Crystal, Symmetry, Method, Result
In2WO6, P2_12_12_1, r2SCAN, electron density of states mass 3.8 m_e; effective density of conduction states at 300 K 1.8e+20 per cm³; distance to the next conduction band 0.00 eV; hole mass 5.9 m_e; hole density of states mass 7.7 m_e; effective density of valence states at 300 K 5.4e+20 per cm³
C16H14O10, P-1, r2SCAN+rVV10, electron density of states mass 2.8 m_e; effective density of conduction states at 300 K 1.2e+20 per cm³; distance to the next conduction band 0.68 eV; hole mass 5.2 m_e; hole density of states mass 4.8 m_e; effective density of valence states at 300 K 2.6e+20 per cm³
NaMn2Mo2O10H3, C2/m, r2SCAN+U, electron density of states mass 11 m_e; effective density of conduction states at 300 K 9.5e+20 per cm³; distance to the next conduction band of its spin 0.00 eV; hole mass 5.1 m_e; hole density of states mass 8.1 m_e; effective density of valence states at 300 K 5.7e+20 per cm³
C16H20Gd2O20S2, P-1, r2SCAN+rVV10, electron density of states mass 13 m_e; effective density of conduction states at 300 K 1.2e+21 per cm³; distance to the next conduction band of its spin 0.26 eV; distance to the conduction bottom of the other spin 0.02 eV; hole mass 5.8 m_e; hole density of states mass 5.7 m_e
C11H12N4O7S, P1, r2SCAN+rVV10, electron density of states mass 7.4 m_e; effective density of conduction states at 300 K 5.1e+20 per cm³; distance to the next conduction band 0.13 eV; hole density of states mass 14 m_e; effective density of valence states at 300 K 1.3e+21 per cm³; distance to the next valence band 0.23 eV
Ca2InTaO6, P21/c, r2SCAN, electron density of states mass 0.86 m_e; effective density of conduction states at 300 K 2e+19 per cm³; distance to the next conduction band 0.00 eV; hole mass 4.9 m_e; hole density of states mass 13 m_e; effective density of valence states at 300 K 1.2e+21 per cm³
CsV3O8, P21/m, r2SCAN, electron density of states mass 4.6 m_e; effective density of conduction states at 300 K 2.5e+20 per cm³; distance to the next conduction band 0.33 eV; hole mass 9.1 m_e; hole density of states mass 9.2 m_e; effective density of valence states at 300 K 7e+20 per cm³
InPaBr6, C2/m, r2SCAN+rVV10, electron density of states mass 34 m_e; effective density of conduction states at 300 K 4.9e+21 per cm³; distance to the next conduction band 0.12 eV; hole mass 1.0 m_e; hole mass within layers 0.69 m_e; hole density of states mass 2.0 m_e
Ce4O3Cl4, Pmm2, r2SCAN+U, electron density of states mass 2.0 m_e; effective density of conduction states at 300 K 6.9e+19 per cm³; distance to the next conduction band of its spin 0.13 eV; distance to the conduction bottom of the other spin 0.28 eV; hole mass 4.4 m_e; hole density of states mass 3.0 m_e
LiScSe2, R-3m, r2SCAN, electron density of states mass 1.7 m_e; effective density of conduction states at 300 K 5.3e+19 per cm³; distance to the next conduction band 1.58 eV; hole mass 0.58 m_e; hole density of states mass 1.4 m_e; effective density of valence states at 300 K 4.3e+19 per cm³
CsRaSiO3(OH), P2_1, r2SCAN, electron density of states mass 0.41 m_e; effective density of conduction states at 300 K 6.7e+18 per cm³; distance to the next conduction band 0.87 eV; hole mass 4.9 m_e; hole density of states mass 4.9 m_e; effective density of valence states at 300 K 2.8e+20 per cm³
MnSbS2Cl, Pnma, r2SCAN+rVV10, electron density of states mass 0.97 m_e; effective density of conduction states at 300 K 2.4e+19 per cm³; distance to the next conduction band of its spin 0.00 eV; hole mass 2.4 m_e; hole density of states mass 3.4 m_e; effective density of valence states at 300 K 1.6e+20 per cm³
strontium cobaltite, C222_1, r2SCAN+U, electron density of states mass 3.8 m_e; effective density of conduction states at 300 K 1.9e+20 per cm³; distance to the next conduction band of its spin 0.25 eV; hole mass 12 m_e; hole density of states mass 20 m_e; effective density of valence states at 300 K 2.2e+21 per cm³
Cs2CaAg2(SCN)6·2H2O, P2_1/c, r2SCAN+rVV10, electron density of states mass 1.2 m_e; effective density of conduction states at 300 K 3.4e+19 per cm³; distance to the next conduction band 0.04 eV; hole mass 3.7 m_e; hole density of states mass 4.5 m_e; effective density of valence states at 300 K 2.4e+20 per cm³
cubic zinc chloroborate boracite, -, r2SCAN, electron density of states mass 0.59 m_e; effective density of conduction states at 300 K 1.1e+19 per cm³; distance to the next conduction band 0.53 eV; hole mass 5.6 m_e; hole density of states mass 10 m_e; effective density of valence states at 300 K 8.3e+20 per cm³
BaCuSiTe3, Pc, r2SCAN+rVV10, electron density of states mass 2.4 m_e; effective density of conduction states at 300 K 9.1e+19 per cm³; distance to the next conduction band 0.03 eV; hole mass 1.3 m_e; hole density of states mass 1.6 m_e; effective density of valence states at 300 K 5e+19 per cm³